DFT results

When the (N(Si)–Zn(Si)) defect complex in c-silicon (charge 0, spin 1/2, about Cs symmetry, nucleus: Si with 4 Si at 2.36 to 2.37 Å, 3.85 Å from the atom with the most spin, mean of 2 alike) is calculated with r2SCAN on HSE06 geometries (remark: the isotropic part lacks core polarization), the isotropic ²⁹Si hyperfine coupling a is -8.11 MHz and the axial ²⁹Si hyperfine coupling b (A∥ = a + 2b) is -2.67 MHz.